Simulation summary

Calculations on La2Lu2SiGeO in Cmmm with HSE06 (remark: doubtful: it includes the strain energy of another functional's geometry) yield an E − E(I4mm ordering) of 0.168 meV/atom.

Calculations on Sr2FeZnO6 in Fm-3m with r2SCAN+SOC yield a density of states within about 0.2 eV of the Fermi energy of 0.418 states/eV per atom, a maximum local spin moment of 2.494 Bohr magnetons and a maximum absolute site-resolved orbital moment m_orb of 0.003 Bohr magnetons.

Calculations on Ba2CaRuS6 in I4/m with r2SCAN yield an E_f of -1.40 eV/atom.

With PET-OMAD-S (machine-learned potential), we obtain for ordered WFe3Si0.5Ge1.5 in I4mm (biaxial ε∥ = -1.2%, (001) plane) a strain-induced change in total energy of 4.037 meV/atom and an average of the two in-plane principal stresses (tension taken as positive) of -4.636 GPa.

Calculations on HgCd3S3Te in R3m with mTASK yield a hole effective mass (harmonic mean over directions) of 0.277 m_e.

Calculations on Au2SnSb in P4/mmm with rSCAN yield a density of states within about 0.2 eV of the Fermi energy of 0.429 states/eV per atom and a mean Fermi speed of 11.80 10⁵ m/s.

Calculations on Rb2LiInH6 in Fm-3m with HSE12 yield an electron effective mass m* of 0.39 m_e.

Calculations on Cu3Sb in Pm-3m with PET-OMat-S (machine-learned potential) yield an E_f of 0.08 eV/atom. Experiment gives Cu3Sb (phase not stated) a formation enthalpy of -2.5 kcal/mol (298 K).

With MACE-MPA-0 (machine-learned potential), we obtain for BaC4O4 in I4_1/amd an E_f of -1.34 eV/atom.

With PBEsol, we obtain for Ga4P2AsSb in P3m1 (+1.5% biaxial strain in the (0001) plane) a V/N of 23.3 Å³ per atom.

Calculations on Hf3Sn in P6_3/mmc with PBEsol+SOC yield a density of states within about 0.2 eV of the Fermi energy of 0.755 states/eV per atom.

Calculations on CO2 in Pbcn (at p = 1.5 GPa) with LDA yield an electron effective mass m* of 1.33 m_e.

Calculations on CdTiTeO6 in P-31c with r2SCAN yield a V/N of 12.4 Å³ per atom.

With TM, we obtain for VHf2SeS5 in Cm (at p = 1 GPa) a computed band gap Eg of 0.00 eV.

Calculations on Co8PtIr in P3m1 with mTASK yield a magnetization M of 1.59 μ_B/atom.

With HSE06, we obtain for Ga2Al2B3As7 in R3m (biaxial ε∥ = -1.5%, (0001) plane) a V/N of 18.3 Å³ per atom.